Formula; Symmetry; Case; Theory; Direction-averaged surface stress (tensile positive) [N/m]
YbPb; P4/mmm; (100) surface, ending in half a plane of Yb over Pb; DFT-r2SCAN; 0.0
BaSbO2Cl; Cmcm; (110) surface, ending in Ba over Cl; DFT-r2SCAN; -0.3